Computed values

With DFT-PBEsol, we obtain for YbAsO4 [I41/amd] (+1.5% uniaxial strain along [001]) (remark: 4f levels left out) a strain energy of 2.296 meV/atom and a longitudinal stress in uniaxial tension (+) or compression (−) of 4.006 GPa. Calculations on ordered Hf0.75Ti0.25TaSi [#38] ((001) plane strained biaxially by -1%) with r2SCAN-L yield an electronic DOS in a window of about ±0.4 eV centered on the Fermi energy of 0.526 states/eV per atom. With DFT-PBEsol, we obtain for Al3S4 [#12] a volume per atom of 17.3 Å^3/atom. Calculations on Ti3Cr5 [#65] with PET-OMat-S (machine-learned potential) yield a lowest Γ-point phonon frequency excluding acoustic modes (imaginary reported as negative) of 132.0 cm^-1.